Calculated properties

Calculations on the band of the Si-O stretch of OH bonded to Si (mixed with the motion of the slab's own bonds; bend of OH bonded to Si; 7 modes per cell) at the reacting site after the step Sn-O-H* + HfCl4 → Sn-O-HfCl3* + HCl (earlier: SnCl4 binds at O-H and loses Cl as HCl, then H2O replaces the grafted group's Cl with OH, releasing HCl (three times)) on hydroxylated (101) face of α-cristobalite SiO$_2$ with 4.9 OH nm⁻² present as single silanols (1.6 nm² surface cell) with PBEsol (remark: not checked against measurements; the product may have lower forms; rough, from few k-points) yield an infrared intensity (per cell, summed over both in-plane directions) of 450 km/mol.